transition-state theory on HSE06-D3(BJ)//r2SCAN+rVV10 gives isopropoxodimethylaluminium adsorbed on a full inhibitor layer of (dimethylamino)trimethylsilane (bound by SiMe3(NMe2) + H* → SiC3H9* + C2H7N; 2.8 per nm²), less one molecule per cell, on amorphous SiO2 with 4.1 OH per nm² (1.45 nm² cell, gas at 10 Pa) (remark: not checked against measurements; one patch of a glass that a learned potential made; the slab has a lower form; with estimated vibrations) a log10 of the equilibrium fractional coverage of the molecular (non-dissociated) precursor state at 250 °C, ignoring its reactions of -5.2.